{"compound": "reaction TaI* → Ta* + I* on N-terminated ε-TaN(10-11)", "method": "harmonic transition-state theory on rev-vdW-DF2", "remark": "this method missed its lab check on barriers", "log10 k_fwd (s⁻¹) at 200 °C": 8.7, "log10 k_fwd (s⁻¹) at 300 °C": 9.4, "log10 k_fwd (s⁻¹) at 400 °C": 9.8, "log10(k_rev/s⁻¹) at 300 °C, per site at unit coverages": 11.5}
{"compound": "H2O_ad → OH_ad + H_ad on IrSi (011) (Si-terminated, axes b < a < c)", "method": "harmonic transition-state theory on RPBE//rev-vdW-DF2", "log10 k_fwd (s⁻¹) at 200 °C": 10.8, "log10 k_fwd (s⁻¹) at 300 °C": 11.1, "log10 k_fwd (s⁻¹) at 400 °C": 11.3, "log10(k_rev/s⁻¹) at 300 °C, per site at unit coverages": 2.7, "log₁₀ of the surface reaction probability per collision from the gas phase at 300 °C": -2.1}
{"compound": "surface reaction Al(CH3CH(CH2)CH3)2I(ads) → Al(CH3CH(CH2)CH3)2(ads) + I(ads) on Al3Ta(110) with Al termination", "method": "harmonic transition-state theory on RPBE//rev-vdW-DF2", "remark": "a lower path, on which other bonds change too, may exist", "log10 k_fwd (s⁻¹) at 200 °C": 6.7, "log10 k_fwd (s⁻¹) at 300 °C": 7.8, "log10 k_fwd (s⁻¹) at 400 °C": 8.6, "log10(k_rev/s⁻¹) at 300 °C, per site at unit coverages": 7.1, "log₁₀ of the surface reaction probability per collision from the gas phase at 300 °C": -9.8}
{"compound": "bond scission in RhCl(PF3)2* to give RhCl(PF3)* and PF3* on Rh(111) with a pre-existing NH adlayer of density 5.7 nm⁻²", "system": "1.57 nm² cell", "method": "harmonic transition-state theory on optB88-vdW//rev-vdW-DF2", "remark": "the same calculation in rev-vdW-DF2 missed its lab check on clean surfaces' barriers; the barrier may be too high, as the path starts above the reactants' lowest state; an earlier saddle may be higher; may be too fast, as any rise to the separated fragments isn't counted", "log10 k_fwd (s⁻¹) at 200 °C": 4.6, "log10 k_fwd (s⁻¹) at 300 °C": 5.9, "log10 k_fwd (s⁻¹) at 400 °C": 6.8, "decadic logarithm of the reactive sticking coefficient at 300 °C in the absence of blocking by the layer": 0.0}